Calculated properties

We ran r2SCAN+rVV10 shifted to the HSE06 gap on VN₃S₂Cl₂ (space group P1̄, triclinic) and found that its refractive index at 589 nm for light polarized at 30° to a is 1.83, its principal refractive index at 589 nm (41° from b) is 2.51 and its refractive index n for 589 nm light polarised at 12° to the c axis is 2.99. When Ir₄ZnAl₃ (space group R3̄m, rhombohedral) is calculated with DFT-r2SCAN, the N(E_F) including spin-orbit coupling is 0.14 per eV per atom and the cohesive energy including spin-orbit coupling is 5.59 eV atom⁻¹.